r²SCAN+D3(BJ) predicts that AlAu$_{3}$ (Pm$\bar{3}$m, cubic) has an atomic volume of 16.5 Å³/atom.